{"formula": "Ba2LaInO5", "sg": "Cmc21", "xc": "DFT-r2SCAN", "energy separation between the two highest valence bands [eV]": 0.00}
{"formula": "CsNH2", "sg": "P1", "xc": "r²SCAN shifted to the HSE06 gap", "direct absorption onset at α = 1 μm⁻¹ [eV]": 3.28, "computed offset of the absorption onset above the band gap [eV]": 0.18, "direct absorption onset at α = 10 μm⁻¹ [eV]": 4.95, "absorption coefficient at 589 nm from direct transitions [per μm]": 0.00, "ideal solar cell efficiency for a 0.5 μm thick absorber with direct absorption only [%]": 2.1}
{"formula": "Sc2Fe3Co", "sg": "R-3m", "xc": "DFT-r2SCAN", "mean Sc Bader volume [Å³]": 11.1, "mean Fe Bader volume [Å³]": 16.0, "mean Co Bader volume [Å³]": 16.6}
{"formula": "SrFeIrO6", "sg": "P312", "xc": "r²SCAN+U", "hole effective mass in the ab plane [m_0]": 24, "hole effective mass along [001] [m_0]": 24}
{"formula": "SrMgAg4", "sg": "F-43m", "xc": "DFT-r2SCAN", "unscreened free-carrier plasma energy ħω_p [eV]": 5.04, "lowest volume plasmon energy E_p [eV]": 9.39, "−ε′/ε″ (633 nm)": 1.5, "solar absorptance of an opaque sample [%]": 25, "luminous transmittance of a 10 nm thick film [%]": 43, "mean imaginary dielectric constant ε₂ due to interband transitions at wavelengths of 800 to 2500 nm": 32}
{"formula": "Rb4GeSiSe6", "sg": "Cm", "xc": "r²SCAN+rVV10 shifted to the HSE06 gap", "refractive index n along [010] at λ = 589 nm": 2.05, "index of refraction at 10° to the a-axis for a wavelength of 589 nm": 2.18, "n(589 nm) at 24° from c": 2.20}
{"formula": "SrInN", "sg": "P4/nmm", "xc": "DFT-r2SCAN", "volume per atom [Å³/atom]": 20.9}
{"formula": "Na2CaCdF6", "sg": "P2_1/c", "xc": "DFT-r2SCAN", "first-neighbor distance r(Cd–F) [Å]": 2.21, "first-neighbor distance r(Ca–F) [Å]": 2.23, "first-neighbor distance r(Na–F) [Å]": 2.26}
{"formula": "IrCu3Zn4", "sg": "Pmma", "xc": "DFT-r2SCAN", "DOS at the Fermi level [per eV per atom]": 0.33}
{"formula": "NbVAl2", "sg": "P4/mmm", "xc": "DFT-r2SCAN", "energy width ΔE of the hyperbolic window [eV]": 0.00, "mean imaginary dielectric constant ε₂ due to interband transitions at wavelengths of 800 to 2500 nm": 48}
{"formula": "Ca6Co5O15", "sg": "C2", "xc": "r²SCAN+U", "volume per atom [Å³/atom]": 11.3}
{"formula": "Zr3Rh3Zn2", "sg": "P6_3/mcm", "xc": "DFT-r2SCAN", "imaginary part of the interband dielectric function at 0.5 eV": 130, "imaginary part of the interband dielectric function at 0.75 eV": 77, "imaginary part of the interband dielectric function at 1 eV": 43, "imaginary part of the interband dielectric function at 1.25 eV": 31, "imaginary part of the interband dielectric function at 1.5 eV": 25, "imaginary part of the interband dielectric function at 2 eV": 21}